{"compound": "tetragonal PtFe6Ge", "space_group": "P4/mmm", "method": "DFT (PBE)", "formation energy per atom [eV per atom]": -0.1}
{"compound": "MoTaSe4", "space_group": "P-6m2", "method": "rev-vdW-DF2", "remark": "doubtful: it includes the strain energy of another functional's geometry", "formation energy per atom [eV per atom]": -0.7}